Simulation summary

gallium zinc oxide (amorphous, 5 Ga per 1 Zn), O atom (bonded to 4 Ga; 2.84 Å from the defect) at an O vacancy (charge +2; the missing O was bonded to 3 Ga; nearest metals Ga at 1.7 Å, Ga at 2.4 Å, Ga at 2.7 Å, Ga at 2.9 Å and Ga at 3.2 Å)
functional: r2SCAN
remark: such values missed their lab check; a learned potential made the glass
quadrupole coupling C_Q of ¹⁷O: 2.49 MHz
field-gradient asymmetry η: 0.79

indium gallium oxide (amorphous, 1 In per 5 Ga), O atom (bonded to 3 Ga; 3.16 Å from the defect) at an O vacancy (charge 0; the missing O was bonded to 3 Ga; nearest metals Ga at 1.7 Å, Ga at 2.2 Å, Ga at 2.2 Å, Ga at 3.4 Å and Ga at 3.5 Å)
functional: HSE06 on r²SCAN geometries
remark: such values missed their lab check; a learned potential made the glass; includes a lasting rearrangement of the glass
quadrupole coupling C_Q of ¹⁷O: 5.60 MHz